W₃VC₂N₂ in R3̄m, No. 166 | SCAN | density of states within about 0.2 eV of the Fermi level: 0.604 states/eV per atom
InGaTe₃ in Cmc2₁, No. 36, +4.5% [100] uniaxial strain, lateral dimensions fixed | PET-MAD-S 1.6+D3(BJ) (machine-learned potential) | lowest optical phonon at the zone centre (negative if imaginary): 17.76 cm⁻¹